Q: What does harmonic transition-state theory on RPBE//rev-vdW-DF2 give for cyclo[C(C(C)(CH))CCC(CH3)(O)CHCH]* + O* → cyclo[C(C(C)2)CCC(CH3)(O)CHCH]* + OH* on Ru(10-11)?
A: The log10 of the forward rate constant in s⁻¹ (200 °C, per site at unit coverages) is -5.9, the log10 of the forward rate constant in s⁻¹ (300 °C, per site at unit coverages) is -2.5, the log10 of the forward rate constant in s⁻¹ (400 °C, per site at unit coverages) is -0.2 and the log10 of the backward rate constant in s⁻¹ (300 °C, per site at unit coverages) is 4.6.

Q: What does harmonic transition-state theory on optB88-vdW//rev-vdW-DF2 give for the elementary step MoH(CO)2* + * → Mo(CO)2* + H* on Mo(110) (remark: the same calculation in rev-vdW-DF2 missed its lab check on barriers)?
A: The log10 of the forward rate constant in s⁻¹ (200 °C) is 11.0, the log10 of the forward rate constant in s⁻¹ (300 °C) is 11.4, the log10 of the forward rate constant in s⁻¹ (400 °C) is 11.7 and the log10 of the backward rate constant in s⁻¹ (300 °C, per site at unit coverages) is 11.7.